Computed values

CaF2 [Fm-3m], Ti migration by the vacancy mechanism, path: the lowest for long-range travel, on Ca's site, paired with a vacancy of Ca, charge 0
functional: HSE
remark: not checked against measurements
Em: 1.65 eV

substitutional Cu–V_Al pair diffusion along the Σ3 (112)[1-10] symmetric tilt grain boundary in CsCl-type IrAl
functional: RPBE
remark: not checked against measurements
migration barrier Em, [1-10] direction: 2.31 eV
migration barrier Em, [11-1] direction: 2.98 eV
migration barrier along the easiest direction, referenced to bulk: 0.01 eV
migration barrier in the easiest direction minus the bulk's, plus the segregation energy: 0.50 eV